Computed values

HSE06-D3(BJ)//r2SCAN+rVV10 gives the etch step (*O)2HfF2 + HF(g) + H2O(g) → (*O)HfF3 + *OH + H2O(g) (HF breaking the Hf-O back bond, with H2O as the proton's relay; once the site has reacted with 1 HF; Hf in place of the reacting Si atom; the site also has a dative bond to *OH) on α-cristobalite SiO₂(101) surface with 4.9 single silanols/nm² (1.63 nm² cell) (remark: not checked against measurements; other bonds change too) a ΔE on going from isolated reactants to isolated products at the preferred site among those tested of -0.54 eV.

r2SCAN-D4//ωB97X-D3(BJ) gives the gas-phase dissociative ionization e⁻ + Zn(SiH3)2 → Zn(SiH3)⁺ + SiH3 + 2 e⁻ (remark: not checked against measurements) a minimum energy thermochemically required for the reaction at 0 K of 9.73 eV.

LAK on r2SCAN geometries predicts that an O atom (bonded to 2 In and 1 Zn; 2.79 Å from the defect) at interstitial H (charge -1; as H on metal; nearest metals Zn at 1.6 Å, Zn at 1.7 Å, Zn at 2.9 Å, Zn at 3.1 Å and In at 3.3 Å) in low-density a-InGaZnO₄ (ρ = 5.53 g/cm³) (remark: such values missed their lab check; a learned potential made the glass; usually not the lowest form at this charge) has a C_Q(¹⁷O) of 4.76 MHz.

RPBE ΔSCF on r2SCAN+rVV10 geometries gives a C atom (bonded to 3 H and O; one of 4 alike) of intact adsorbed Hf(OMe)4 on adsorbate-free W(110) (coverage 0.88 per nm²) (remark: not checked against measurements) a core-level C 1s binding-energy shift (relative to C bonded to 3 H and O in gaseous Hf(OMe)4, after adding the adsorbate-free surface's work function) of -1.14 eV.

PBE0-D3(BJ) on r2SCAN+rVV10 geometries gives one HCl molecule in Si₂₂C₂₂O₃₃H₆₆ supercell representing low-k OSG (SiCOH) with one terminal methyl per Si (at one cell's bottleneck, centred 1.46 Å from the nearest atom of the undisturbed glass, closest contact H to H 2.29 Å) (remark: not checked against measurements; the glass is a bond-switching model; the top is approximate, as no saddle converged) an ETS − E_gas for permeation (TS: highest point of the easiest path through the glass, gas: free-gas reference state) of 0.06 eV and a diffusion activation energy ED (maximum along the most favourable pathway through the glass, measured from the most stable site) of 0.46 eV.

r2SCAN+rVV10 predicts that the reaction Al* + 3 F* + 2 HI(g) → Al vacancy + AlFI2(g) + 2 HF(g) at a top Al atom (originally bonded to 3 O and 3 F) on fluorinated α-Al₂O₃(0001), θ(F) = 15.3 nm⁻² (1.37 nm² cell) (remark: this method missed its lab check on which materials etch) has an overall reaction energy per atom removed of 5.50 eV.

rev-vdW-DF2 gives the surface reaction CH₃C(C)CH₂(ads) + O(ads) → CH₃C(C)CH(ads) + OH(ads) on Ru(0001) a carbon-hydrogen distance in the activated complex (bond being broken) of 1.45 angstrom, a forming H-O bond distance at the TS of 1.23 angstrom, a modulus of the imaginary harmonic frequency of the transition structure on a rigid slab of 1419 cm^-1, a net atomic Bader charges summed over the adsorbate in the transition state of -1.33 e and a ZPE correction to the forward barrier of -0.13 eV.

transition-state theory on rev-vdW-DF2//r2SCAN+rVV10 (no better than guessing on published processes) predicts that the initial uptake of MoOF4 after the inhibitor butanethiol (100 Pa; a full layer wherever it stays) on bare TiN(100) versus amorphous SiO2 with 4.1 OH per nm² (precursor at 10 Pa) (remark: this method missed its lab check on sticking probabilities; first steps on ideal surfaces, not a film's selectivity; one patch of a glass that a learned potential made; the limits are for a further step that takes 1 s or no time; the slab has a lower form; this approach missed its lab check on selectivity; uptake on TiN(100) is rough) has a lower bound of log10 of the TiN(100)-to-SiO₂ uptake-rate ratio at 550 °C of -10.8 and an upper limit of log10 of the uptake rate on TiN(100) over that on SiO₂ at 550 °C of -8.4.